Within DFT (r2SCAN), hafnium (space group P6₃/mmc) is found to have an axial strain εa (%) at a volume strain of 1% of 0.33 and a percent expansion of the c axis for 1% volume expansion of 0.35. Within DFT (r2SCAN), orthorhombic perovskite YGaO₃ is found to have an axial strain εa (%) at a volume strain of 1% of 0.32, a relative change in lattice constant b (%) for a volume expansion of 1% of 0.36 and a percent expansion of the c axis for 1% volume expansion of 0.33. Within DFT (r2SCAN), Ca₃Ga₃SbSi₂O₁₄ (space group P321) is found to have an axial strain εa (%) at a volume strain of 1% of 0.40 and a percent expansion of the c axis for 1% volume expansion of 0.21. Within DFT (r2SCAN), Lu2Si2O7 (space group C2/m) is found to have an axial strain εa (%) at a volume strain of 1% of 0.22, a relative change in lattice constant b (%) for a volume expansion of 1% of 0.46 and a percent expansion of the c axis for 1% volume expansion of 0.35. 3R-MoSe2 (space group R3m) was studied in r2SCAN+rVV10, where its axial strain εa (%) at a volume strain of 1% equals 0.11 and its percent expansion of the c axis for 1% volume expansion equals 0.79. Within DFT (r2SCAN), Ca₃Pd (space group Pnma) is found to have an axial strain εa (%) at a volume strain of 1% of 0.13, a relative change in lattice constant b (%) for a volume expansion of 1% of 0.48 and a percent expansion of the c axis for 1% volume expansion of 0.39. Within DFT (r2SCAN), FeCo₆Al₅ (space group Cmmm) is found to have an axial strain εa (%) at a volume strain of 1% of 0.35, a relative change in lattice constant b (%) for a volume expansion of 1% of 0.35 and a percent expansion of the c axis for 1% volume expansion of 0.29. Within DFT (r2SCAN), Zr₃O (space group R-3c) is found to have an axial strain εa (%) at a volume strain of 1% of 0.33 and a percent expansion of the c axis for 1% volume expansion of 0.34.